At the ωB97M-V//r²SCAN+rVV10 level, Ta(NMe2)5 adsorbed on Si(100)-(2×1), with one NH2 and one H on each dimer, and every NH2 on the same side of the row (molecularly adsorbed at 0.85 per nm²) (remark: not checked against measurements) shows an adsorption energy, negative when adsorption is favourable of -0.79 eV.
At the r²SCAN level, the [11̄0] Σ3 asymmetric tilt GB of face-centered cubic Cu, boundary plane (111̄)/(1̄1̄5) (remark: a lower structure may exist) shows a minimum Cu-Cu internuclear distance of 2.41 angstrom.
At the transition-state theory on HSE06-D3(BJ)//r²SCAN+rVV10 level, the reaction O-HfCl3* + H2O → O-HfCl2(OH)* + HCl (co-reactant's ligand exchange; following O-H* + HfCl4 → O-HfCl3* + HCl; the grafted Hf is bonded to one O and two OH of the surface) on hydroxyl-terminated α-Al₂O₃(0001), 15.3 bridging OH per nm² (1.37 nm² slab cell) (remark: r2SCAN+rVV10 missed its lab check on barriers; the products lie above the transition state) shows a log10 of the gas-surface reaction rate in s⁻¹ per free site at a reactant gas pressure of 1 Torr and 100 °C of 3.0, a log10 of the gas-surface reaction rate in s⁻¹ per free site at a reactant gas pressure of 1 Torr and 200 °C of 3.1, a log10 of the gas-surface reaction rate in s⁻¹ per free site at a reactant gas pressure of 1 Torr and 300 °C of 3.1, a log10 of the gas-surface reaction rate in s⁻¹ per free site at a reactant gas pressure of 1 Torr and 400 °C of 3.2, a log10 of the surface reaction rate constant in s⁻¹, starting from the adsorbed state, at 100 °C of 4.3 and a log10 of the surface reaction rate constant in s⁻¹, starting from the adsorbed state, at 200 °C of 6.2.
At the optB88-vdW//r²SCAN+rVV10 level, the reaction [C4H8O]H* + Ru(EtCp)2 → [C4H8O]Ru(EtCp)* + EtCpH (Ru(EtCp)2 = bis(ethylcyclopentadienyl)ruthenium) at a full inhibitor layer of butanal (bound by butanal + H* → C4H9O*; 3.0 per nm²), less one molecule per cell, on hydroxylated m-ZrO₂(1̄11) with 4.5 × 10¹⁴ bridging OH/cm² (lateral cell area: 1.33 nm²) (remark: not checked against measurements; an unconfirmed saddle) shows an apparent barrier (transition state vs. separated reactants) of 1.32 eV and a transition-state energy relative to the adsorbed state of 2.67 eV.
At the r²SCAN level, an O atom (bonded to 2 In, 1 Ga and 1 Zn; 3.47 Å from the defect) at an O vacancy holding one H (charge -1; as H on metal; the missing O was bonded to 2 In and 1 Ga; nearest metals Ga at 1.9 Å, In at 2.0 Å, In at 2.2 Å, Zn at 3.3 Å and Zn at 3.4 Å) in underdense amorphous InGaZnO₄ of density 4.75 g/cm³ (remark: such values missed their lab check; a learned potential made the glass; the structure isn't a minimum in HSE06; metals trap two of the electrons, and in HSE06 such forms are almost never as stable as charge +1) shows a NQCC C_Q for ¹⁷O of -3.60 MHz and an asymmetry parameter η of the electric field gradient tensor of 0.89.
At the r²SCAN+rVV10 level, the reaction Si-N + CH3OH → Si-OCH3 + H-N of one molecule with one Si-N bond in hydrogenated amorphous silicon nitride (SiN:H) with 20% H (modelled as Si44N62H26) (at one 1.76 Å bond picked as typical, with the attacked Si bonded to 4 N, and the leaving N to 3 Si at angles of 120° and 122° to the bond) (remark: this method missed its lab check on reaction energies; the glass is a bond-switching model; the attacked bond doesn't fully break; includes a lasting rearrangement of the glass) shows a reaction free energy (25 °C, 1 bar of each gas) of 3.03 eV, a reaction free energy (400 °C, 1 bar of each gas) of 3.79 eV and a reaction free energy (900 °C, 1 bar of each gas) of 4.77 eV.
At the r²SCAN-D4//ωB97X-D3(BJ) level, the gas-phase dissociative ionization e⁻ + GaMe2(O2CH) → GaMe(O2CH) + CH3⁺ + 2 e⁻ (remark: not checked against measurements) shows a minimum energy thermochemically required for the reaction at 0 K of 13.23 eV.
At the PW6B95-D3(BJ)//ωB97X-D3(BJ) level, the gas-phase reaction HfI4 + Si(OH)2(OSiH3)2 → Hf(OSi(OH)(OSiH3)2)I3 + HI (second reactant: a molecular model of a geminal silanol; surface modeled: silica) (remark: not checked against measurements; the new group bends back onto the metal, which a surface may not allow) shows a H(products) − H(reactants) at 298 K of -29.9 kJ/mol.
At the r²SCAN+rVV10 level, the reaction N-H* + MoO2Cl2 → N-MoO2Cl* + HCl at a full inhibitor layer of benzoic acid (bound by PhCOOH + NH2* → C7H5O2* + NH3; 4.3 per nm²) on amorphous Si₃N₄, surface groups: 4.3 NH₂/nm² + 4.3 NH/nm² (lateral cell area: 1.16 nm²) (remark: not checked against measurements; its edge-sharing tetrahedra may be unusually reactive; one patch of a glass that a learned potential made; the slab has a lower form) shows a reaction energy to the fully separated products, referenced to the separated reactants of 1.57 eV.
At the RPBE//r²SCAN+rVV10 level, the etch step *OH + *OH → *O + H2O(g) (H2O forming from OH and a neighbouring OH; once the site has reacted with 2 HCl) on bare wz-ZnO(101̄0) (lateral cell area of 1.34 nm²) (remark: not checked against measurements; the initial surface may have a lower form) shows a barrier height of 1.72 eV and a barrier for the reverse step, starting from the adsorbed products of 0.87 eV.
At the r²SCAN+rVV10 level, the (110) facet of W shows a mean d-band energy of surface-layer W relative to the Fermi energy of 0.00 eV.
According to r²SCAN ΔSCF, an In atom (with a share of the trapped electrons; neighbours O at 2.17, 2.17, 2.37, 2.47 and 2.56 Å; nearest metal In at 2.79 Å; 3.9 Å from the defect) at an O vacancy holding one H (charge -1; as H on metal; the missing O was bonded to 1 In, 1 Ga and 1 Zn; nearest metals Ga at 1.9 Å, Zn at 1.9 Å, In at 2.2 Å, In at 3.5 Å and Ga at 3.5 Å) in non-crystalline In–Ga–Zn oxide with [In]:[Ga]:[Zn] = 2:1:2 (remark: not checked against measurements; a learned potential made the glass; it may ionize in a larger cell; metals trap two of the electrons, and in HSE06 such forms are almost never as stable as charge +1; without the cell's charged background, about 0.2 eV higher per unit of positive charge) has a XPS chemical shift ΔEb of the In 3d level relative to its mean in the defect-free film of -0.69 eV.